Task: estimate the RPA@PBEsol//r2SCAN+rVV10 result for H2O on the pristine bixbyite Y2O3 (111) surface (molecularly adsorbed at 0.52 per nm²) (remark: not checked against measurements; at best metastable, as a reacted form is lower in r2SCAN+rVV10).
Answer: adsorption energy (negative if bound) -0.87 eV

Q: What does LAK on r2SCAN geometries give for an O atom (bonded to 1 In and 2 Ga; 3.79 Å from the defect) at an O vacancy holding two H (charge +2; as one H on metal and a hydroxyl; the missing O was bonded to 2 In, 1 Ga and 1 Zn; nearest metals Ga at 1.7 Å, Zn at 2.0 Å, In at 2.6 Å, In at 2.9 Å and Ga at 3.1 Å) in low-density amorphous InGaZnO4 (5.53 g/cm³) (remark: such values missed their lab check; a learned potential made the glass)?
A: The quadrupole coupling C_Q of ¹⁷O is 5.14 MHz.

Task: estimate the r2SCAN + Boltzmann transport with a constant mean free path result for In2CuCa (Cmcm) (r²SCAN geometry, a < c < b setting) (remark: this method missed its lab check).
Answer: apparent carrier density from the size of the mean Hall coefficient at 295 K 7.01 ×10²² cm⁻³ and Hall mobility at 295 K per nm of mean free path 0.457 cm²/(V s)

Q: What does DFT (r2SCAN) give for Ru substituting for Al at the metastable form of the coincidence interface of RuAl(110) with O-terminated α-quartz SiO2(0001) (SiO2 strained 1.1% and -1% to fit a 10:6 surface-cell match at 0°, antisite density one per 1.26 nm²) (remark: not checked against measurements; an idealized interface, with no sites tried inside the SiO2; the partner has distorted; the clean interface may be only metastable; the host has moments that may be an artifact; the interface was relaxed in a higher electronic state; the conductor would break within itself first; the fracture surfaces are metastable; the bare oxygen-rich face may have a lower form)?
A: The free-surface segregation energy from a substitutional site in bulk RuAl (negative if bound) (antisite atom on the RuAl fracture surface) is -0.13 eV.

Task: estimate the DD-r2SCAN result for Au replacing Hf in monoclinic HfO2 (net magnetization 1 μB (q = -4), 0 μB (q = -5)) (remark: it has rearranged away from the named sites; one charge is never the lowest (negative U); an unsure charge correction; the host also self-traps holes; such values missed their lab check).
Answer: emission width at 0 K (hole capture at charge -5) 0.46 eV

Q: What does HSE06-D3(BJ)//r2SCAN+rVV10 give for the reaction O-H* + AlMe3 → O-AlMe2* + CH4 (first ligand exchange) on OH-terminated anatase TiO2(001) with 4.7 terminal OH groups per nm² (lateral cell area of 1.28 nm²) (remark: r2SCAN+rVV10 missed its lab check on barriers)?
A: The activation barrier (from the adsorbed state) is 0.42 eV and the transition-state energy (relative to the separated reactants) is -1.06 eV.

Task: estimate the ωB97M-V without VV10//ωB97X-D3(BJ) result for gaseous BMeI2 (name: diiodo(methyl)borane).
Answer: dipole moment 1.25 D

Q: What does hybrid DFT (HSE06) give for near-interface oxygen vacancy in a-Al2O3/a-InGaZn4O7 (within non-crystalline Al2O3, 0.2 Å from interface no. 1) (remark: one site in one model; one charge is only metastable; a nearby site is lower; a lower state of another sort isn't counted; a lower structure may be missing; this method missed its lab check)?
A: The transition level above valence band of amorphous InGaZn4O7 (+2/+1) is 2.90 eV and the transition level above valence band of amorphous InGaZn4O7 (+2/0) is 2.55 eV.